* nitrogen at the coincidence-lattice interface between the (001) faces of Cu and TiN, 0.83 nm² of interface per solute atom, surface cell ratio 13:9, relative rotation 33.7°, residual TiN strain 1.5% / 1.5%: r2SCAN (remark: this method missed its lab check; an idealized interface, with no sites tried inside the TiN) Rice-Wang change in work of separation per solute atom, solute on the Cu fracture surface (negative if embrittling) -0.48 eV, change in ideal work of separation per area, solute remaining on the Cu surface -0.09 J/m²
* interstitial C at the coincidence interface of C54 TiSi2(001) with N-terminated wurtzite AlN(000-1), solute density one per 0.79 nm², 4:9 coincidence cell, 0.1° rotation, AlN strained by 2.5% and 1.9%, cell setting with a shortest and c longest: PBEsol (remark: the same calculation in r2SCAN missed its lab check; an idealized interface, with no sites tried inside the AlN; the fracture surfaces are metastable; the conductor would break within itself first) solute-induced change in the work of separation per solute atom in the Rice-Wang model, solute on the TiSi2 side after fracture (negative = embrittling) -0.13 eV
* Ru substituting for Al at the coincidence interface of NiAl(110) with Ta-terminated WC-type TaN(0001), one solute atom per 1.51 nm², matched at 13:20 surface cells, rotated by 16.1°, TaN strained by 1.5% and -0.6%: RPBE (remark: the same calculation in r2SCAN missed its lab check; an idealized interface, with no sites tried inside the TaN; the conductor would break within itself first) solute-induced change in the work of separation per solute atom in the Rice-Wang model, solute on the TaN side after fracture (negative = embrittling) 1.28 eV
* Σ3 (111)[1-10] symmetric tilt CSL boundary in CsCl-type NiAl with Al substituted by Ag, area per solute atom of 0.57 nm²: RPBE (remark: not checked against measurements; the fracture surfaces are metastable) Rice-Wang embrittlement energy per solute atom, signed negative for embrittlers and positive for cohesion enhancers, solute at its lowest-energy site on either fracture surface -0.72 eV
* Nb at the coincidence-site-lattice interface Ru(0001)/bcc Ta(110), area per solute 0.76 nm², surface cell ratio 6:5, relative rotation 19.5°, residual Ta strain 0.2% / -1.8%: RPBE (remark: the same calculation in r2SCAN missed its lab check; an idealized interface, with no sites tried inside the Ta; the conductor would break within itself first) Rice-Wang change in work of separation per solute atom, solute on the Ta fracture surface (negative if embrittling) 1.76 eV
* Σ3 (111)[1-10] symmetric tilt CSL boundary in CsCl-type RhAl with Rh substituted by Zn, area per solute atom of 0.61 nm²: RPBE (remark: not checked against measurements; the fracture surfaces are metastable) Rice-Wang embrittlement energy per solute atom, signed negative for embrittlers and positive for cohesion enhancers, solute at its lowest-energy site on either fracture surface -1.12 eV
* Zr substituting for Cu at the (101)[010] symmetric tilt grain boundary in θ-CuAl2, one solute atom per 0.92 nm²: r2SCAN (remark: not checked against measurements; a lower structure of the clean boundary exists; a lower, rearranged form isn't counted; may depend strongly on the coverage) Rice-Wang embrittlement energy per solute atom, signed negative for embrittlers and positive for cohesion enhancers, solute at its lowest-energy site on either fracture surface -0.50 eV, change in work of separation per unit area (solute at its most stable site on either fracture surface) -0.09 J/m², surface segregation energy from a substitutional site in bulk CuAl2, solute at its most stable site on either fracture surface (negative if bound) -1.72 eV
* Cl substituting for Si at the coincidence interface of Si-terminated NiSi2(111) with Si-terminated 3C-SiC(111), one solute atom per 1.13 nm², matched at 9:13 surface cells, rotated by 13.9°, SiC strained by 2.9% and 2.9%: PBEsol (remark: the same calculation in r2SCAN missed its lab check; an idealized interface, with no sites tried inside the SiC; the conductor would break within itself first) solute-induced change in the work of separation per solute atom in the Rice-Wang model, solute on the NiSi2 side after fracture (negative = embrittling) -1.20 eV
* Mg-segregated Mo(110)/3C-SiC(111) coincidence interface, Si-terminated, 0.84 nm² of interface per solute atom, surface cell ratio 6:5, relative rotation 19.5°, residual SiC strain 2.3% / 0.2%: PBEsol (remark: the same calculation in r2SCAN missed its lab check; an idealized interface, with no sites tried inside the SiC) Rice-Wang change in work of separation per solute atom, solute on the Mo fracture surface (negative if embrittling) -1.05 eV
* B on a Si site at the Si-terminated CoSi2(111)/bcc Ta(110) coincidence interface, area per solute 1.22 nm², surface cell ratio 5:8, relative rotation 24.7°, residual Ta strain 0.5% / -1.5%: PBEsol (remark: the same calculation in r2SCAN missed its lab check; an idealized interface, with no sites tried inside the Ta; the conductor would break within itself first) Rice-Wang change in work of separation per solute atom, solute on the Ta fracture surface (negative if embrittling) 1.14 eV
* Sb at the coincidence interface of Mo(110) with Ru(0001), one solute atom per 1.05 nm², matched at 15:16 surface cells, rotated by 24.7°, Ru strained by 3% and 0.9%: PBEsol (remark: the same calculation in r2SCAN missed its lab check; an idealized interface, with no sites tried inside the Ru) Rice-Wang change in work of separation per solute atom, solute on the Ru fracture surface (negative if embrittling) -1.96 eV
* Ru at the coincidence interface of Rh(111) with N-terminated TiN(111), one solute atom per 1.00 nm², matched at 16:13 surface cells, rotated by 13.9°, TiN strained by -0.4% and -0.4%: r2SCAN (remark: this method missed its lab check; an idealized interface, with no sites tried inside the TiN; the host has moments that may be an artifact) Rice-Wang change in work of separation per solute atom, solute on the Rh fracture surface (negative if embrittling) 0.01 eV, change in ideal work of separation per area, solute remaining on the Rh surface 0.00 J/m²
* W substituting for Ru at the coincidence interface of RuAl(110) with O-terminated α-quartz SiO2(0001), one solute atom per 1.26 nm², matched at 10:6 surface cells, rotated by 0°, SiO2 strained by 1.1% and -1%: PBEsol (remark: the same calculation in r2SCAN missed its lab check; an idealized interface, with no sites tried inside the SiO2; the partner has distorted; the interface was relaxed in a higher electronic state; the conductor would break within itself first; the fracture surfaces are metastable; the bare oxygen-rich face may have a lower form) solute-induced change in the work of separation per solute atom in the Rice-Wang model, solute on the RuAl side after fracture (negative = embrittling) 0.25 eV
* Mo (bcc) sigma-5 (210)[001] symmetric tilt boundary containing Fe, area per solute atom of 0.89 nm²: PBEsol (remark: only its sign in r2SCAN was checked against measurements) Rice-Wang embrittlement energy per solute atom, signed negative for embrittlers and positive for cohesion enhancers, solute at its lowest-energy site on either fracture surface 0.24 eV
* Co substituting for Si at the (112)[1-10] symmetric tilt grain boundary in C11b MoSi2, one solute atom per 0.82 nm²: r2SCAN (remark: not checked against measurements) Rice-Wang embrittlement energy per solute atom, signed negative for embrittlers and positive for cohesion enhancers, solute at its lowest-energy site on either fracture surface 0.27 eV, change in work of separation per unit area (solute at its most stable site on either fracture surface) 0.05 J/m², surface segregation energy from a substitutional site in bulk MoSi2, solute at its most stable site on either fracture surface (negative if bound) -0.84 eV
* O_i at the t-MoSi2(110)/Ru(0001) commensurate interface, area per solute 1.24 nm², surface cell ratio 7:19, relative rotation 4.2°, residual Ru strain 1.6% / 1.3%: RPBE (remark: the same calculation in r2SCAN missed its lab check; an idealized interface, with no sites tried inside the Ru; the conductor would break within itself first) solute-induced change in the work of separation per solute atom in the Rice-Wang model, solute on the MoSi2 side after fracture (negative = embrittling) -2.92 eV